Calculated properties

crystal	space group	system	functional	remark	result
S-adsorbed Rh(111) (θ = 16.1 S/nm², initially adsorbate-free surface)	-	0.75 nm² slab cell	r2SCAN+rVV10	a rebuilt layer, which a real surface needn't reach; r2SCAN+rVV10's magnetism here may be an artefact	mean Bader charge on the unmodified surface, lifted Rh bonded to 3 added S -0.05 e; ⟨q_Bader⟩ after modification, lifted surface Rh bonded to 3 added S 0.30 e; mean Rh–Rh back-bond length before modification (intact bonds, lifted surface Rh bonded to 3 added S) 2.678 Å; mean Rh–Rh back-bond length after modification (intact bonds, lifted surface Rh bound to 3 added S) 2.879 Å
rutile titanium dioxide	P42/mnm, tetragonal	titanium-site osmium, total spin moment of 1 μB in the -1 charge state and 0 μB in the -2 charge state	DD-r2SCAN	the spin is unsure; depends on the cell's size	transition level ε(−/2−) measured from the VBM 3.07 eV; transition level ε(−/2−) measured down from the CBM 0.41 eV